Computed values

Compound  Symmetry  System  Theory  Remark  Substitution energy [eV]
L12 TaIr$_{3}$  Pm-3m, No. 221  Pt$_{Ir}$, 1 of 24 replaced  MS-B86bl  doubtful: it includes the strain energy of another functional's geometry  0.0
SnSb$_{2}$Te$_{4}$  R-3m, No. 166  Al$_{Sn}$, 1 of 4 replaced  rev-vdW-DF2  -  0.3
Nb2C  P-3m1  Ru substituting for Nb, 1 in 18  HSE06  -  1.4
ScHf2Co4Si4  C2/m  Nb substituting for Hf, 1 in 6  HSE06  -  0.4
La$_{2}$Pt$_{2}$Ge$_{3}$  P2$_{1}$/m, No. 11  Si$_{Ge}$ (3-fold site), 1 of 12 replaced  r2SCAN  -  0.0
TaRh$_{6}$Pt$_{5}$  Cmmm, No. 65  Au$_{Pt}$ (site 2 of 3), 1 of 15 replaced  PET-OMat-S (machine-learned potential)  -  0.8
YNi$_{2}$Zn$_{3}$  P6/mmm, No. 191  Lu$_{Y}$, 1 of 6 replaced  LDA  doubtful: it includes the strain energy of another functional's geometry  0.1
Y$_{5}$InGa$_{2}$  Fmmm, No. 69  Hg$_{In}$, 1 of 4 replaced  HSE06  -  0.3
Y4AlS3  Cmmm  O substituting for S (site 2 of 2), 1 in 12  PBEsol  -  -0.6
Pt$_{2}$Ag$_{3}$  R-3m, No. 166  Zn$_{Ag}$ (next to 6 Ag and 6 Pt), 1 of 21 replaced  r2SCAN  -  -0.7
Si3As4  P-43m  Sn substituting for As, 1 in 16  TPSS  doubtful: it includes the strain energy of another functional's geometry  0.9
BaLaZn$_{2}$Si$_{2}$  P-3m1, No. 164  Ga$_{Zn}$, 1 of 8 replaced  PBEsol  -  -0.4
MgAl2Se4  I-4  As substituting for Se, 1 in 20  r2SCAN  -  2.2
AgAuGa$_{2}$Se$_{4}$  I-4, No. 82  Cd$_{Ag}$, 1 of 5 replaced  TM  doubtful: it includes the strain energy of another functional's geometry  0.1
Pt$_{7}$Cu  Fm-3m, No. 225  Sb$_{Pt}$ (next to 2 Cu and 10 Pt), 1 of 28 replaced  HSE06  doubtful  -1.2
SrPtPd$_{2}$As  C2/m, No. 12  Y$_{Sr}$, 1 of 6 replaced  PET-OMat-S (machine-learned potential)  -  -0.7